Compound & Space group & Method & Formation energy from the elements [eV per atom] \\
\hline
NiAg$_2$Si (nickel silver silicide) & I4/mmm, #139 & HSE06 & 0.20 \\
Ag$_2$HfBr$_6$ (silver hafnium bromide) & P$\bar{3}$1m, #162 & LDA & -1.16 \\